Simulation summary

ferroelectric orthorhombic hafnium dioxide, (Si_Hf–V_O) defect complex, charge -1, spin 1/2, on the O site with 3 Hf at a mean 2.10 Å, about C1 symmetry, nucleus: O with 1 Si at 1.75 Å and 2 Hf at 2.08 to 2.24 Å, 1.75 Å from the atom with the most spin / PBEsol on HSE06 geometries (remark: the electron may be partly the host's own) / a_iso(¹⁷O) -13.7 MHz / anisotropic ¹⁷O hyperfine coupling constant b (A∥ = a + 2b) -5.00 MHz / N↑ − N↓ in the atom's Voronoi cell 0.037 electrons
corundum (aluminium oxide), Au_Al center, charge +1, spin 1/2, about C1 symmetry, nucleus: O with 3 Al at 1.86 to 2.00 Å and 1 Au at 1.97 Å, 1.97 Å from the atom with the most spin / DD-PBE0 on HSE06 geometries / a_iso(¹⁷O) -10.5 MHz / anisotropic ¹⁷O hyperfine coupling constant b (A∥ = a + 2b) -4.85 MHz / ¹⁷O quadrupole coupling constant -7.80 MHz / N↑ − N↓ in the atom's Voronoi cell 0.022 electrons
baddeleyite (zirconium oxide), (C_O–Ti_Zr) defect complex, charge -1, spin 1/2, on the O site with 4 Zr at a mean 2.21 Å, about C1 symmetry, nucleus: O with 3 Zr at 2.05 to 2.17 Å, 2.98 Å from the atom with the most spin / HSE06 hybrid DFT (remark: this charge is never the stable one) / a_iso(¹⁷O) -6.82 MHz / anisotropic ¹⁷O hyperfine coupling constant b (A∥ = a + 2b) -3.37 MHz / ¹⁷O quadrupole coupling constant -0.68 MHz / asymmetry parameter of the electric-field-gradient (EFG) tensor 0.28 / N↑ − N↓ in the atom's Voronoi cell 0.024 electrons / s contribution to the site's PAW-sphere spin magnetisation 0.001 electrons
HfZrO₄ (HZO) (No. 7), (N_O–Ti_Hf) defect complex, polar orthorhombic phase, Hf and Zr in alternate (001) planes, charge 0, spin 1/2, on the O site with 2 Hf and 1 Zr at a mean 2.11 Å, about C1 symmetry, nucleus: O with 1 Hf at 2.05 Å, 1 Ti at 2.07 Å and 1 Zr at 2.16 Å, 2.62 Å from the atom with the most spin / PBEsol on HSE06 geometries (remark: this charge is never the stable one) / a_iso(¹⁷O) -7.49 MHz / anisotropic ¹⁷O hyperfine coupling constant b (A∥ = a + 2b) -9.21 MHz / N↑ − N↓ in the atom's Voronoi cell 0.058 electrons